orthorhombic Sn3Ca4Sr3N2 (space group Cmmm) by r2SCAN -> spectral reflectance R(λ) at 450 nm 41 %, spectral reflectance R(λ) at 550 nm 39 %, spectral reflectance R(λ) at 633 nm 41 %, spectral reflectance R(λ) at 650 nm 40 %
monoclinic SnBa4TeBr2 (space group P2/m) by r2SCAN+rVV10 -> spectral reflectance R(λ) at 450 nm 18 %, spectral reflectance R(λ) at 550 nm 21 %, spectral reflectance R(λ) at 633 nm 22 %, spectral reflectance R(λ) at 650 nm 22 %
Cu3Zn7 (space group C2/m) by r2SCAN -> spectral reflectance R(λ) at 450 nm 73 %, spectral reflectance R(λ) at 550 nm 73 %, spectral reflectance R(λ) at 633 nm 74 %, spectral reflectance R(λ) at 650 nm 74 %
tetragonal Ga2CuRuLa (space group P4/nmm) by r2SCAN -> spectral reflectance R(λ) at 450 nm 49 %, spectral reflectance R(λ) at 550 nm 57 %, spectral reflectance R(λ) at 633 nm 62 %, spectral reflectance R(λ) at 650 nm 63 %
hexagonal PbNiSc (space group P-62m) by r2SCAN -> spectral reflectance R(λ) at 450 nm 55 %, spectral reflectance R(λ) at 550 nm 52 %, spectral reflectance R(λ) at 633 nm 50 %, spectral reflectance R(λ) at 650 nm 51 %
tetragonal Ag2Ba (space group I41/amd) by r2SCAN -> spectral reflectance R(λ) at 450 nm 50 %, spectral reflectance R(λ) at 550 nm 68 %, spectral reflectance R(λ) at 633 nm 67 %, spectral reflectance R(λ) at 650 nm 66 %
orthorhombic NaSiP (space group Cmcm) by r2SCAN -> spectral reflectance R(λ) at 450 nm 29 %, spectral reflectance R(λ) at 550 nm 25 %, spectral reflectance R(λ) at 633 nm 24 %, spectral reflectance R(λ) at 650 nm 23 %
tetragonal Ga2AgIrBa (space group P4/mmm) by r2SCAN -> spectral reflectance R(λ) at 450 nm 43 %, spectral reflectance R(λ) at 550 nm 40 %, spectral reflectance R(λ) at 633 nm 38 %, spectral reflectance R(λ) at 650 nm 38 %
hexagonal RhZrY (space group P-62m) by r2SCAN -> spectral reflectance R(λ) at 450 nm 47 %, spectral reflectance R(λ) at 550 nm 41 %, spectral reflectance R(λ) at 633 nm 47 %, spectral reflectance R(λ) at 650 nm 48 %
rhombohedral Bi2PtPd2 (space group R-3m) by r2SCAN -> spectral reflectance R(λ) at 450 nm 56 %, spectral reflectance R(λ) at 550 nm 63 %, spectral reflectance R(λ) at 633 nm 68 %, spectral reflectance R(λ) at 650 nm 68 %
rhombohedral IrLa2Sr (space group R-3m) by r2SCAN -> spectral reflectance R(λ) at 450 nm 29 %, spectral reflectance R(λ) at 550 nm 39 %, spectral reflectance R(λ) at 633 nm 59 %, spectral reflectance R(λ) at 650 nm 61 %
monoclinic Ga2PtY8 (space group C2/m) by r2SCAN -> spectral reflectance R(λ) at 450 nm 48 %, spectral reflectance R(λ) at 550 nm 53 %, spectral reflectance R(λ) at 633 nm 56 %, spectral reflectance R(λ) at 650 nm 56 %
monoclinic Ag2PtPd3 (space group P21/m) by r2SCAN -> spectral reflectance R(λ) at 450 nm 58 %, spectral reflectance R(λ) at 550 nm 64 %, spectral reflectance R(λ) at 633 nm 66 %, spectral reflectance R(λ) at 650 nm 67 %
Heusler InPd2Lu by r2SCAN -> spectral reflectance R(λ) at 450 nm 26 %, spectral reflectance R(λ) at 550 nm 58 %, spectral reflectance R(λ) at 633 nm 74 %, spectral reflectance R(λ) at 650 nm 76 %
monoclinic Nb4TaSe2S2 (space group C2/m) by r2SCAN -> spectral reflectance R(λ) at 450 nm 48 %, spectral reflectance R(λ) at 550 nm 51 %, spectral reflectance R(λ) at 633 nm 52 %, spectral reflectance R(λ) at 650 nm 52 %
monoclinic SnAu6CuBa2 (space group C2/m) by r2SCAN -> spectral reflectance R(λ) at 450 nm 48 %, spectral reflectance R(λ) at 550 nm 58 %, spectral reflectance R(λ) at 633 nm 58 %, spectral reflectance R(λ) at 650 nm 58 %
monoclinic Zn4Pd3Sc2 (space group C2/m) by r2SCAN -> spectral reflectance R(λ) at 450 nm 49 %, spectral reflectance R(λ) at 550 nm 52 %, spectral reflectance R(λ) at 633 nm 57 %, spectral reflectance R(λ) at 650 nm 58 %
monoclinic Ga7Pt4Y3 (space group C2/m) by r2SCAN -> spectral reflectance R(λ) at 450 nm 55 %, spectral reflectance R(λ) at 550 nm 60 %, spectral reflectance R(λ) at 633 nm 61 %, spectral reflectance R(λ) at 650 nm 62 %
tetragonal Zr2MgSc (space group P4mm) by r2SCAN -> spectral reflectance R(λ) at 450 nm 55 %, spectral reflectance R(λ) at 550 nm 59 %, spectral reflectance R(λ) at 633 nm 61 %, spectral reflectance R(λ) at 650 nm 61 %
cubic SnFe4Zr (space group F-43m) by r2SCAN -> spectral reflectance R(λ) at 450 nm 53 %, spectral reflectance R(λ) at 550 nm 60 %, spectral reflectance R(λ) at 633 nm 63 %, spectral reflectance R(λ) at 650 nm 63 %
tetragonal AuPt3Ca4 (space group P4/mmm) by r2SCAN -> spectral reflectance R(λ) at 450 nm 57 %, spectral reflectance R(λ) at 550 nm 68 %, spectral reflectance R(λ) at 633 nm 72 %, spectral reflectance R(λ) at 650 nm 71 %
orthorhombic Ga2ZnY6 (space group Immm) by r2SCAN -> spectral reflectance R(λ) at 450 nm 47 %, spectral reflectance R(λ) at 550 nm 51 %, spectral reflectance R(λ) at 633 nm 51 %, spectral reflectance R(λ) at 650 nm 51 %
cubic Cu4RhZr (space group F-43m) by r2SCAN -> spectral reflectance R(λ) at 450 nm 57 %, spectral reflectance R(λ) at 550 nm 60 %, spectral reflectance R(λ) at 633 nm 53 %, spectral reflectance R(λ) at 650 nm 51 %
Ba4Al3Si5 (space group P-6m2) by r2SCAN -> spectral reflectance R(λ) at 450 nm 37 %, spectral reflectance R(λ) at 550 nm 34 %, spectral reflectance R(λ) at 633 nm 33 %, spectral reflectance R(λ) at 650 nm 32 %